DFT results

diamond-cubic germanium [Fd-3m, No. 227]
functional: PBE
density of states within about 0.4 eV of the Fermi level: 0.044 states/eV per atom
highest zone-centre vibration of the computed cell: 276.4 cm⁻¹

ordered NiGe0.5Si0.5 [Pmc2_1, No. 26], cobalt substitutional on silicon (Co_Si), 12.5% Co doping
functional: r2SCAN
density of states within about 0.4 eV of the Fermi level: 0.301 states/eV per atom
spin polarisation near the Fermi level: -7.13 %
net spin moment of the cell: 2.152 μB
largest spin moment on one atom: 1.951 μB

crednerite CuMnO2, cadmium substitutional on manganese (Cd_Mn), 1 in every 9 substituted
functional: r2SCAN
remark: not the ground state
density of states within about 0.4 eV of the Fermi level: 0.176 states/eV per atom
spin polarisation near the Fermi level: 99.36 %
net spin moment of the cell: 31 μB
largest spin moment on one atom: 3.365 μB

Al2 C6 Ta7 Ti1 [P3m1, No. 156], nitrogen substitutional on carbon (N_C) (site 2 of 6), 5.56% N doping
functional: PBEsol
density of states within about 0.4 eV of the Fermi level: 0.284 states/eV per atom

Al1 B1 Sb2 [R3m, No. 160], neutral copper interstitial defect (Cu_i), simulation box of 28 atoms
functional: PBEsol
density of states within about 0.4 eV of the Fermi level: 0.172 states/eV per atom

tungsten mononitride [P3m1, No. 156], neutral boron interstitial defect (B_i), (0001)-oriented, in-plane biaxial strain of +1%, supercell size 36 atoms
functional: PBE
density of states within about 0.4 eV of the Fermi level: 0.431 states/eV per atom

C1 In1 La1 Nb1 [P6_3mc, No. 186], aluminum substitutional on indium (Al_In), 12.5% Al doping
functional: PBE
density of states within about 0.4 eV of the Fermi level: 0.658 states/eV per atom

strontium digallide [P6/mmm, No. 191], neutral gallium vacancy (V_Ga), simulation box of 24 atoms
functional: r2SCAN
density of states within about 0.4 eV of the Fermi level: 0.402 states/eV per atom